monoclinic GaBi2SbTe6 in Cm, No. 8; r²SCAN (remark: doubtful: it includes the strain energy of another functional's geometry); configurational energy relative to the ordered Pm structure containing 30% unlike pairs -10.50 meV per atom